Computed values

Calculations on hexagonal Ba$_3$ScB$_9$O$_{18}$ (space group #176) with r²SCAN yield a B–O nearest-neighbor distance of 1.32 Å, a Sc–O nearest-neighbor distance of 2.12 Å and a Ba–O nearest-neighbor distance of 2.70 Å. With r²SCAN, we obtain for hexagonal Ta$_3$GaC$_2$ (space group #194) a Ta–C nearest-neighbor distance of 2.19 Å and a Ta–Ga nearest-neighbor distance of 2.81 Å. Calculations on Rb2Mo2O5(C2O4)2·2H2O (space group P21/c) with r2SCAN+U+rVV10 yield a H–O nearest-neighbor distance of 0.98 Å, a C–O nearest-neighbor distance of 1.22 Å, a Mo–O nearest-neighbor distance of 1.70 Å and a Rb–O nearest-neighbor distance of 2.79 Å. With r²SCAN, we obtain for BiZn2VO6 (space group P-1) a V–O nearest-neighbor distance of 1.68 Å, a Zn–O nearest-neighbor distance of 1.92 Å and a Bi–O nearest-neighbor distance of 2.11 Å. With r²SCAN, we obtain for tetragonal Nb$_7$Mo (space group #123) a Nb–Mo nearest-neighbor distance of 2.80 Å and a Nb–Nb nearest-neighbor distance of 2.84 Å. Calculations on Sr5Mo2N7 (space group P-1) with r²SCAN yield a Mo–N nearest-neighbor distance of 1.82 Å and a Sr–N nearest-neighbor distance of 2.55 Å. Calculations on orthorhombic Rb$_3$TlO$_2$ (space group #59) with r2SCAN+rVV10 yield a Tl–O nearest-neighbor distance of 2.20 Å and a Rb–O nearest-neighbor distance of 2.71 Å. Calculations on tetragonal Cu$_2$ScO$_4$ (space group #88) with r²SCAN yield a Cu–O nearest-neighbor distance of 1.86 Å and a Sc–O nearest-neighbor distance of 2.21 Å.